Calculated properties

Formula; Symmetry; Case; Method; Remark; Principal ⁶⁹Ga hyperfine value (smallest in size) [MHz]; Principal ⁶⁹Ga hyperfine value (middle in size) [MHz]; Principal ⁶⁹Ga hyperfine value (largest in size) [MHz]
α-GaN; -; K replacing Ga, charge 0, spin 1, about Cs symmetry, nucleus: Ga with 4 N at 1.92 to 1.96 Å, 1.96 Å from the atom with the most spin, mean of 2 alike; HSE06; the isotropic part lacks core polarization; -36.9; -39.5; -42.1
zincblende AsGa; -; Te-As pair (Te_As–As_Ga), charge 0, spin 1/2, about C3v symmetry, nucleus: Ga with 4 As at 2.45 to 2.46 Å, 3.18 Å from the atom with the most spin, mean of 3 alike; HSE06; "rough, as it's sensitive to the k-mesh; the isotropic part lacks core polarization"; -11.0; -13.2; -16.6
beta-Ga2O3; C2/m, monoclinic; Ti replacing Ga, charge 0, spin 1/2, on the Ga site with 6 O at a mean 2.00 Å, about Cs symmetry, nucleus: Ga with 4 O at 1.83 to 1.86 Å, 3.45 Å from the atom with the most spin, mean of 2 alike; HSE06; "rough, as it's sensitive to the k-mesh; the isotropic part lacks core polarization"; 7.98; 8.17; 9.83